I substituted for one Si atom in the top plane of the Si-terminated hexagonal MoSi₂(10-11) surface (structural relaxation displaces iodine from the site) was studied in rev-vdW-DF2, where its Δz of I from the topmost clean-surface atoms (positive outward) equals 1.34 angstrom, its I off-centering distance equals 2.11 angstrom, its nearest I–Si separation equals 2.65 angstrom, its nearest I–Mo separation equals 2.88 angstrom, its Bader charge on I equals -0.35 e and its max. host atom displacement equals 0.19 angstrom.